scandium platinum selenide (Sc<sub>6</sub>PtSe<sub>2</sub>) (P-62m, no. 189) | SevenNet-0 (machine-learned potential) | formation enthalpy: -1.05 eV per atom
titanium tantalum boride (TiTaB<sub>3</sub>) (Cmcm, no. 63), (001) facet, t<sub>film</sub> = 6.1 Å | hybrid DFT (HSE06) | WF: 4.27 eV